{"formula": "germanium", "sg": "Fd-3m", "case": "Fe in an interstitial site at the intrinsic (111) stacking fault, charge state 0, relative to its most stable bulk site", "xc": "r²SCAN (VASP)", "remark": "not checked against measurements", "site energy (11.9 Å from the fault's middle, beside 4 Ge) [eV]": 0.008, "site energy (13.1 Å from the fault's middle, beside 6 Ge) [eV]": 0.167}
{"formula": "silicon carbide", "sg": "F-43m", "case": "B_C at the ISF on the (111) plane, net charge -1, measured from its energy in the bulk on whichever side of the polar fault is lower in energy", "xc": "r²SCAN (VASP)", "remark": "not checked against measurements; uncertain by about 0.01 eV from the potential step across the fault", "site energy (0.3 Å from the fault's middle towards the anion face, in hexagonal stacking) [eV]": 0.064, "site energy (2.2 Å from the fault's middle towards the cation face, in hexagonal stacking) [eV]": 0.219, "site energy (2.8 Å from the fault's middle towards the anion face, in cubic stacking) [eV]": -0.038, "site energy (4.7 Å from the fault's middle towards the cation face, in cubic stacking) [eV]": 0.244, "site energy (12.3 Å from the fault's middle towards the cation face, in cubic stacking) [eV]": 0.244}